r2SCAN+rVV10 gives the band of the rock of CH3 bonded to Si (the highest in wavenumber of 3 such; 3 modes per cell) at the reacting site before the step O-SiMe3* + AlMe2(OiPr) → O-AlMe(OiPr)* + SiMe4 (earlier: SiMe3(NMe2) binds at O-H and loses NMe2 as HNMe2) on α-cristobalite SiO₂(101) surface with 4.9 single silanol groups per nm² (1.6 nm² cell) (remark: such values missed their lab check in r2SCAN+rVV10) a ν̃_harm of the band's lowest-wavenumber component of 852 cm⁻¹, a ν̃_harm of the band's highest-wavenumber component of 875 cm⁻¹, a vibrational wavenumber (harmonic, probing field normal to the surface) of 874 cm⁻¹ and an ω_harm (E ∥ surface) of 856 cm⁻¹.